We ran DFT-LDA on wurtzite GaN with Li on 16.7% of the cation sites and Ta on 16.7% of the cation sites (stress-free, one quasi-random Ga32Li8Ta8N48 cell) (remark: not checked against measurements; the gap is narrow, which makes responses unsure) and found that its c-axis longitudinal acoustic velocity with piezoelectric stiffening is 5.31 km/s.

We ran DD-r2SCAN on a Ti dopant on an Al site in zincblende AlAs (ground-state configuration in each charge state) (remark: not checked against measurements) and found that its trace of the relaxation volume tensor for q = -1, E_F at the VBM is 9.4 Å³, its relaxation volume (charge state -1, electron reservoir at the CBM) is 12.3 Å³, its biaxial strain coefficient of the formation energy ((001) plane, tensile strain positive) in charge state -1, Fermi energy at the valence-band maximum is -48 meV/% and its formation energy change per unit tensile strain under [110] uniaxial stress, q = -1, E_F at the valence band maximum is -24 meV/%.

We ran HSE06 hybrid DFT on a complex of a Li dopant on a Ga site and a S dopant on an O site in beta-Ga2O3 (charge +1, spin 1/2, on the Ga site with 4 O at a mean 1.84 Å and the O site with 3 Ga at a mean 1.91 Å, about C1 symmetry, nucleus: Li with 4 O at 1.79 to 2.22 Å, 1 S at 2.47 Å and 1 Ga at 2.50 Å, part of the defect, 2.47 Å from the atom with the most spin) (remark: this charge is never the stable one) and found that its ⁷Li principal hyperfine coupling constant of smallest magnitude is 1.47 MHz, its ⁷Li principal hyperfine coupling constant of intermediate magnitude is -1.73 MHz and its ⁷Li principal hyperfine coupling constant of largest magnitude is -2.01 MHz.

We ran ωB97M-V/C-PCM//B3LYP-D4 on F⁻-induced Si–O bond scission in the SiO2 model cluster Si(OSiH3)2F-OSiH3 in water (3 additional explicit H₂O, etchant at 1 mol L⁻¹, associative reaction path) (remark: this method missed its lab check; no saddle was found, so a constrained structure stands in for it) and found that its ΔG of TS2 vs. separated reactants (Si–O cleavage, 25 °C) is 74.7 kJ mol⁻¹.

We ran rev-vdW-DF2//r2SCAN+rVV10 on the reaction Ti* + 4 F* + 3 SiI4(g) → Ti vacancy + TiFI3(g) + 3 SiFI3(g) at a top Ti atom (originally bonded to 4 O and 2 F) on fluorinated anatase TiO2(101), with 10.3 F per nm² (1.16 nm² surface cell) (remark: r2SCAN+rVV10 missed its lab check on which materials etch) and found that its overall reaction energy per atom removed is 2.31 eV.

When an O atom (bonded to 3 In and 1 Zn; 3.99 Å from the defect) at an O vacancy (charge 0; the missing O was bonded to 3 In; nearest metals In at 1.8 Å, In at 1.9 Å, In at 2.2 Å, Zn at 3.4 Å and Zn at 3.5 Å) in a-In-Zn-O (cation ratio In:Zn = 5:1) is calculated with r2SCAN meta-GGA (remark: such values missed their lab check; a learned potential made the glass; it may ionize in a larger cell; includes a lasting rearrangement of the glass; the sign means little, as η is near 1), the C_Q (e²qQ/h) of ¹⁷O is -2.72 MHz and the asymmetry parameter η of the electric field gradient tensor is 0.92.

We ran PBEsol ΔSCF on r2SCAN+rVV10 geometries on an N atom (in C2H6N; bonded to 2 C, and to Ge of the surface) of the adsorbed product of the step Hf(NMe2)3* → Hf(NMe2)2* + NMe2* (earlier: Hf(NMe2)4 dissociates at its bond to NMe2) on pristine p(2×2)-reconstructed Ge(100) with buckled dimers (coverage = 0.78/nm2) (remark: not checked against measurements; the product may have lower forms) and found that its N 1s CLS vs. the N site with one Hf and 2 C as bonded neighbours in gas-phase TDMAHf is -0.30 eV.

When an As vacancy near the interface of pseudomorphic In0.5Al0.5As on In0.5Ga0.5As(001) (8.1 Å into the In0.5Al0.5As from interface 2, at a site bonded to 2 Al + 2 In) is calculated with HSE06 hybrid DFT (remark: one site in one model; one charge is only metastable; the defect moves or rebonds away from this site; includes a wider rearrangement of the stack; not converged with the cell's size; this method missed its lab check), the position of the vertical -2 → -3 level above the top of the valence band of In0.5Ga0.5As is 1.36 eV, the relaxation energy after the vertical transition from charge -2 to -3 is 0.26 eV, the position of the vertical -3 → -2 level above the top of the valence band of In0.5Ga0.5As is 0.84 eV, the relaxation energy after the vertical transition from charge -3 to -2 is 0.26 eV and the total mass-weighted displacement, -2/-3 is 6.1 amu^½ Å.

When the gas-phase ligand exchange Rh(acac)(cod) + AlCl3 → Rh(cod)Cl + Al(acac)Cl2 (acac: acetylacetonate, cod: 1,5-cyclooctadiene) is calculated with PW6B95-D3(BJ)//ωB97X-D3(BJ) (remark: not checked against measurements; a lower saddle may exist; a far lower saddle may exist), the 298 K enthalpy of the transition structure for elementary step 1 of 2 on the singlet PES relative to infinitely separated reactants is -44.7 kJ mol⁻¹.

We ran HSE06 hybrid DFT on Tc on Ge's site in rutile GeO2 [P42/mnm] (charge +1, spin 1, about C2h symmetry, nucleus: Ge with 6 O at 1.85 to 1.91 Å, 3.48 Å from the atom with the most spin, mean of 4 alike) (remark: the ground state is unsure; the isotropic part lacks core polarization) and found that its ⁷³Ge A-tensor principal component with the smallest absolute value is -1.77 MHz, its ⁷³Ge hyperfine principal value A_2 (ordered by magnitude) is -1.78 MHz and its germanium-73 hyperfine interaction along the principal axis of strongest coupling is -2.37 MHz.

We ran harmonic transition-state theory on optB88-vdW//rev-vdW-DF2 on the reaction Ni(CH2CHCH2)2* → Ni(CH2CHCH2)(CH2CHCH)* + H* on Ni/Si-terminated NiSi(111) precovered with 2.6 Si per nm² (1.16 nm² cell) (remark: the same calculation in rev-vdW-DF2 missed its lab check on clean surfaces' barriers; the barrier may be too low, as DFT didn't follow the whole path; may be too fast, as any rise to the separated fragments isn't counted) and found that its log10 of the rate constant of the forward reaction in s⁻¹ at 200 °C is -0.5, its log10 of the rate constant of the forward reaction in s⁻¹ at 300 °C is 1.9, its log10 of the rate constant of the forward reaction in s⁻¹ at 400 °C is 3.5 and its log10 of the reaction probability per gas-surface collision at 300 °C is -0.4.

We ran ωB97M-V/SMD//B3LYP-D4 on the third transition state in the aqueous cleavage of the Ge-Ge bond of Ge(GeH3)(OH)F-GeH3 (a cluster model of germanium) by HF2⁻ (3 further explicit waters, etchant at 1 mol/L, associative path; at this point: H transfer) and found that its IAO charge on the central Ge atom is 1.43 e and its IAO charge q(Ge) of the leaving atom is -0.19 e.

When a free-standing (-101) film of 8 cation layers cut from monoclinic (P21/c) HfO2 (with 3 HCl taken up on each face per 35 Å² cell) is calculated with r2SCAN+rVV10 (remark: not checked against measurements), the energy with respect to the bulk monoclinic (P21/c) phase and isolated HCl at 0 K is -39.1 meV per cation.

When gaseous Ga(MeCp)Me2 (name: dimethyl(methylcyclopentadienyl)gallium) is calculated with binary-encounter-Bethe (BEB) theory on Hartree-Fock orbitals with an ωB97M-V threshold (remark: this method missed its lab check), the maximum total electron-impact ionization cross section is 22.5 Å².

When the surface reaction SiH2I2* → SiH2I* + I* on the silicon-terminated (111) face of C54-phase TiSi2 at an initial CH3 coverage of 10.3 per nm² (surface cell area 1.36 nm²) is calculated with harmonic transition-state theory on optB88-vdW//rev-vdW-DF2 (remark: the same calculation in rev-vdW-DF2 missed its lab check on clean surfaces' barriers; the surface itself rearranges; the layer rearranges into a lower form than its reference; the layer has a lower arrangement that the search missed; counts from the reactant's rearranged layer; may include a further rebuilding of the surface; the barrier may be too low, as DFT didn't follow the whole path), the log10 of the rate constant of the forward reaction in s⁻¹ at 200 °C is -4.5, the log10 of the rate constant of the forward reaction in s⁻¹ at 300 °C is -1.3 and the log10 of the rate constant of the forward reaction in s⁻¹ at 400 °C is 0.9.

We ran RPBE//r2SCAN+rVV10 on the reaction O-H* + InBr3 → O-InBr2* + HBr (first ligand exchange) on hydroxylated bixbyite In2O3(111), with 3.4 bridging OH per nm² (1.78 nm² cell) (remark: r2SCAN+rVV10 missed its lab check on barriers; the saddle may be that of another motion) and found that its activation barrier relative to the adsorbed state is 1.37 eV, its apparent activation energy (TS relative to the separated reactants) is 0.61 eV, its reverse activation energy from an intermediate is 0.25 eV and its effective energy barrier including the desorption step (largest climb from any state to any later state) is 1.37 eV.

When a surface N atom (bonded to 2 Si, and to Cl of the adsorbate; 0.3 Å below the adsorbate-free surface's top heavy atom) beside reacted ClF3 (split into Cl (on N) and 3 × F (on Si)) on clean β-Si3N4(0001) surface (coverage = 0.67/nm2) is calculated with r2SCAN ΔSCF on r2SCAN+rVV10 geometries (remark: its lab check passed, but had no case like this; the surface is metastable, as it has a lower form; other products may be lower), the N 1s binding energy (referenced to the vacuum level of the adsorbate-free surface, calibrated to one measured line) is 404.43 eV, the ΔBE(N 1s) vs. the substrate peak is 1.79 eV, the N 1s CLS in the initial-state approximation, relative to the substrate peak is 1.75 eV and the final-state (screening) contribution to the N 1s binding energy shift from the substrate line is 0.04 eV.

When an O atom (bonded to 4 In; 3.24 Å from the defect) at interstitial H (charge -1; as H on metal; nearest metals In at 1.8 Å, In at 2.0 Å, Ga at 2.9 Å, In at 3.1 Å and In at 3.3 Å) in a-In-Ga-O (cation ratio In:Ga = 3:1) is calculated with HSE06 on r2SCAN geometries (remark: such values missed their lab check; a learned potential made the glass; usually not the lowest form at this charge), the C_Q (e²qQ/h) of ¹⁷O is -1.01 MHz.

We ran r2SCAN+rVV10 on a surface Ta atom (bonded to 5 N, and to F of the adsorbate; 0.5 Å below the adsorbate-free surface's top heavy atom) beside adsorbed atomic F on clean cubic TaN(100) in a distorted geometry (coverage = 0.65/nm2) (remark: the thin slab distorts; the surface is metastable, as it has a lower form) and found that its Ta-N bond length (min) is 2.19 Å, its largest bond length d(Ta–N) is 2.34 Å and its d(Ta–F_ads) is 1.91 Å.

We ran transition-state theory on HSE06-D3(BJ)//r2SCAN+rVV10 with a ωB97M-V cluster correction on the reaction O-Si(SiCl3)Cl2* + glycol → O-Si(SiCl3)Cl(OCH2CH2OH)* + HCl (co-reactant's ligand exchange; following O-H* + Si2Cl6 → O-Si(SiCl3)Cl2* + HCl; the grafted Si is bonded to one O of the surface; SiCl3 = trichlorosilyl) on α-cristobalite SiO2(101) with 4.9 single silanols per nm² (1.63 nm² cell) (remark: r2SCAN+rVV10 missed its lab check on barriers; a higher saddle may lie on the way) and found that its log10 surface reaction rate constant (s⁻¹, from the adsorbed state, 300 °C) is 7.8 and its log10 surface reaction rate constant (s⁻¹, from the adsorbed state, 400 °C) is 8.5.

When AlH2(CH3) adsorbed on Al-terminated D023-ZrAl3(110) is calculated with rev-vdW-DF2, the shortest bond from adsorbate Al to surface Al is 2.65 Å, the nearest-neighbour Al_ads–Zr_surf distance is 2.94 Å, the nearest-neighbour H_ads–Al_surf distance is 1.74 Å, the intramolecular Al–C bond length of the adsorbed species is 1.97 Å, the intramolecular C–H bond length of the adsorbed species is 1.10 Å and the intramolecular Al–H bond length of the adsorbed species is 1.81 Å.

When the reaction AlCpCl2* → AlCpCl* + Cl* on Al/Cu-terminated θ-CuAl2(101) is calculated with optB88-vdW//rev-vdW-DF2 (remark: the same calculation in rev-vdW-DF2 missed its lab check), the E_TS − E_IS, with the adsorbed reactant as initial state is 0.08 eV and the TS energy vs. gas-phase reactant is -1.66 eV.

We ran r2SCAN meta-GGA on intergranular diffusion of Si in fcc Ir along the (321)[-111] symmetric tilt CSL boundary (Σ7) (remark: this method missed its lab check) and found that its segregation energy referenced to the solute's lowest-energy site in bulk Ir (negative values favor segregation) is -0.91 eV.

We ran r2SCAN meta-GGA on a complex of a Mg dopant on a Si site and a Mg dopant on a Si site in 4H-SiC (hexagonal and quasi-cubic Si sites, net spin 2 μB at charge 0 and 3 μB at charge -1, metastable configuration at charge 0) (remark: may be a broken-symmetry spin state; the spin is unsure; such values missed their lab check) and found that its PL band width W(0 K) for electron capture by the 0 state is 0.28 eV.

When the reaction Si-CH3 + H2S → Si-SH + CH4 of one molecule with one Si-CH3 bond in low-k organosilicate glass (SiCOH) with a 1:1 CH3:Si ratio (Si22C22O33H66 supercell) (for one 1.85 Å Si–C bond selected for low product energy, attacked Si coordinated by 2 O and 2 C, leaving C by 3 H and 1 Si, at 111°, 111° and 112° to the breaking bond) is calculated with rev-vdW-DF2 on r2SCAN+rVV10 geometries (remark: barely checked against measurements; the glass is a bond-switching model; probably about 0.2 eV too low, to judge by coupled cluster on molecules), the TS energy (relative to the isolated molecule and bare glass) is 1.96 eV and the activation energy E_a from the lowest-energy pre-reaction state at the bond is 2.11 eV.

We ran r2SCAN + transition-state theory with a kT/h prefactor on a regular C-C bond site near the 4H-SiC/SiO2 interface (polar (0001)/(000-1) faces, model 4) (1.1 Å into the 4H-SiC from interface 1, the Si face, (0001), of 4H-SiC against SiO2, total charge +1, reaction: among the atoms of C-H-C, a step that breaks C-H and forms C-C and O-H) (remark: one path at one site in one model; a more direct path may be much lower; not checked against measurements) and found that its log10(k_forward [s⁻¹]), ZPE included, at 125 °C is -3.5 and its log10(k_forward [s⁻¹]), ZPE included, at 400 °C is 3.4.

We ran r2SCAN meta-GGA on a complex of a Li dopant on a Ga site and a P dopant on a N site in alpha-GaN (q = -2, C3v) and found that its average distance between the defect Li atom and 3 neighboring N atoms is 1.988 Å and its total spin moment m_spin is 0 Bohr magnetons.

We ran r2SCAN+rVV10//rev-vdW-DF2 on *CO2 → *CO + *O on the Hf/N-terminated HfN(100) facet (remark: the same calculation in rev-vdW-DF2 missed its lab check) and found that its E_TS − E_IS, with the adsorbed reactant as initial state is 0.46 eV and its TS energy vs. gas-phase reactant is -1.68 eV.

We ran LAK on r2SCAN geometries on an In atom (bonded to 5 O; 3.78 Å from the defect) at interstitial H (charge -1; as a hydroxyl; nearest metals Ga at 2.3 Å, Ga at 2.6 Å, In at 2.6 Å, Ga at 2.7 Å and In at 2.7 Å) in a-In-Ga-O (cation ratio In:Ga = 1:1) (remark: such values missed their lab check, which had only other elements; a learned potential made the glass; metals trap two of the electrons, and in HSE06 such forms are almost never as stable as charge +1; includes a lasting rearrangement of the glass) and found that its C_Q(¹¹⁵In) is 186 MHz.

We ran rev-vdW-DF2 on Al(CH3)3 adsorbed on Al/Ir-terminated IrAl(110) precovered with 2.9 PF3 per nm² (1.02 nm² cell) (remark: a bond is so stretched that an adsorbate may be little more than its pieces; an adsorbed state may be short-lived) and found that its adsorbate net charge from Bader charge analysis is 0.52 e, its adsorption-induced work function change is -0.13 eV and its highest harmonic vibrational frequency of the adsorbate is 3096 1/cm.

We ran r2SCAN+rVV10 on rescaled r2SCAN geometries on the V_Mo–C complex in hexagonal MoP [#187] (3 P and 1 Mo around C, counting the energy to form the vacancy, diamond as the C source, removed Mo placed in a pure Mo reservoir) (remark: not checked against measurements) and found that its dissolution energy neglecting zero-point vibrations is 4.56 eV.

When the aqueous oxidation of the Si-Si bond of SiF3-SiF3 (a cluster model of silicon) by peracetic acid (3 additional explicit water molecules, 1 M etchant, stepwise oxidation) is calculated with ωB97M-V/C-PCM//B3LYP-D4 (remark: this method missed its lab check), the ΔG‡(25 °C, largest rise from reactants or any earlier minimum, incl. off-path) is 18.3 kJ mol⁻¹ and the log10(k_Eyring/s⁻¹) per bond at 25 °C with 1 mol/L etchant is 9.6.